DFT results

r2SCAN+rVV10 run on Rb2(OH)I (P4mm) finished: shear modulus = 9 GPa, E = 21 GPa
Boltzmann equation in the hybrid HSE06 run on beryllium cobalt selenide Be3CoSe4 (P-43m), temperature: 300 (remark: without scattering by spins) finished: average lattice thermal conductivity at 300 K from the Boltzmann transport equation (HSE06) = 39.36 W/mK, min. principal κ_L (300 K, BTE, HSE06) = 39.36 W/mK, ratio of maximum to minimum directional lattice thermal conductivity at 300 K from the Boltzmann transport equation with HSE06 = 1.00
an index that was given by hand run on TlPb2LaSnSe4S (R3m), gap: HSE06, wavelength: 365, period: 100, width: 30, height: 150 (remark: with an index that was given by hand) finished: wire-grid polarizer transmittance at 365 nm = 58 %, film n at 365 nm = 4.02, thin-film extinction coefficient (k) at λ = 365 nm = 2.46
r2SCAN+rVV10 run on lead platinum selenide PbPtSe3 (Pnma) finished: ΔH_f = -0.48 eV/atom
strained cells' stresses (r2SCAN) run on Co3RhSn3Ge3Te6 (R-3), temperature: 300, bands: hse06, carriers: electrons, doping: 19 finished: longitudinal modulus M passed to AMSET = 160 GPa
r2SCAN+rVV10 run on Cu2ZnGeTe4 (Pc) finished: B_0 = 57 GPa
HSE06 run on Cs2CdGeSe4 (C2/c) finished: theoretical minimum direct band gap = 1.97 eV
r²SCAN run on calcium lead zirconium oxide Ca5Pb3Zr8O24 (R3) finished: BTE-calculated LTC along the a axis at 300 K using r2SCAN = 2.24 W/mK, phonon thermal conductivity along b at 300 K from r²SCAN Boltzmann transport calculations = 2.24 W/mK, c-axis phonon thermal conductivity κ_ph at T = 300 K (Boltzmann transport equation, r²SCAN meta-GGA) = 1.86 W/mK, Λ at κ_cum/κ_L = 0.5 (r2SCAN phonon BTE, 300 K) = 60.6 nm, isotropic average of the lattice thermal conductivity tensor at 300 K without isotopic disorder (phonon Boltzmann equation, r2SCAN meta-GGA) = 2.12 W/mK, Γ_4ph/Γ_total of heat-carrying phonons at 300 K (r2SCAN, BTE) = 13.7 %
DD-RSH-CAM with spin-orbit coupling run on BeAl2GeN4 (I-4) finished: theoretical DD-RSH-CAM minimum direct gap minus fundamental gap = 0.00 eV
HSE06 run on β-KBiSe2 finished: assured hole DOS mass m_dh calculated with the HSE06 hybrid functional = 10.31 m0, smallest principal electron effective mass (HSE06) = 0.17 m0, HSE06 conduction-band effective mass in the heavy-mass direction = 1.52 m0, minimum vertical separation between the two lowest conduction bands near the CBM (HSE06) = 1.71 eV, minimum vertical separation between the two lowest conduction bands near the CBM (HSE06, up to 5 eV) = 1.71 eV, averaged effective mass of the heavier carrier type with the HSE06 hybrid functional = 1.44 m0
HSE06 run on Li2BeSiS4 (P-42c) finished: theoretical VBM–CBM gap = 3.56 eV
PBEsol run on B9C2N9 (R3m) finished: magnetization M = 0.00 Bohr magnetons per atom
r²SCAN run on zirconium molybdenum oxide ZrMo2O8 (P-3m1) finished: theoretical VBM–CBM gap = 3.62 eV
r²SCAN run on intermetallic Ac3Os (Fddd) finished: ΔH_f = -0.10 eV/atom
r²SCAN run on CaYHf2N4 (R-3m), (01-18) surface finished: surface energy γ = 1.28 J/m2
r²SCAN run on magnesium zinc sulfide MgZnS2 (I-42d) finished: V/N = 21.1 Å³ per atom
HSE06 run on potassium praseodymium tin telluride KPrSnTe3 (P3m1) (remark: 4f levels left out) finished: theoretical VBM–CBM gap = 1.35 eV
r²SCAN run on lead titanium oxide PbTi3O7 (C2/c) finished: V/N = 11.8 Å³ per atom
r2SCAN+rVV10 run on BeSeO4 (C222_1) finished: ΔH_f = -1.46 eV/atom [experimental value: BeSeO4 (phase not stated): formation enthalpy -890.36 kJ/mol (298.15 K)]
r2SCAN+rVV10 run on AlSiS3 (C2/m), temperature: 300 finished: c-axis phonon thermal conductivity κ_ph at T = 300 K (Boltzmann transport equation, r²SCAN meta-GGA) = 4.38 W/mK
r²SCAN run on BaZr4(PO4)6 (R-3) finished: crystallographic density D_x = 3.40 g/cm^3, decomposition energy ΔE_d (compound minus competing phases) = -15 meV/atom, cohesive energy = 6.27 eV/atom
r²SCAN run on magnesium zirconium nitride Mg4ZrN4 (Cmcm), temperature: 300 finished: c-axis phonon thermal conductivity κ_ph at T = 300 K (Boltzmann transport equation, r²SCAN meta-GGA) = 21.98 W/mK
r²SCAN run on magnesium niobium boride Mg2NbB6 (P6/mmm) finished: ΔH_f = -0.42 eV/atom
HSE06 run on barium tin germanide BaSnGe (Pnma) finished: theoretical minimum direct band gap = 0.81 eV, theoretical E_g (with SOC) = 0.57 eV
r²SCAN run on BaZnSi5 (Pnma) finished: crystallographic density D_x = 3.91 g/cm^3, decomposition energy ΔE_d (compound minus competing phases) = 36 meV/atom, cohesive energy = 4.03 eV/atom, density of states at the Fermi energy = 0.11 per eV per atom
r2SCAN, from the Fermi surface run on intermetallic ThOs2 (P6_3/mmc) finished: mean plasma energy ħω_p = 3.53 eV
r²SCAN run on CsSnBi (P63mc) finished: ΔH_f = -0.37 eV/atom
r2SCAN+rVV10 run on SrPbSe2 (I41/amd) finished: shear modulus = 28 GPa, E = 71 GPa
r²SCAN run on Be3MoN4 (P-43m) finished: ΔH_f = -0.89 eV/atom
r2SCAN+U run on Lu3BiMo2O12 (C2), (100) surface finished: surface energy γ = 0.65 J/m2
r²SCAN run on aluminum silicide Al4Si (I4/m) finished: ΔH_f = 0.12 eV/atom
HSE06 with spin-orbit coupling where it matters, over all directions run on ZnInNS (P3m1) finished: CBM effective mass = 0.13 m0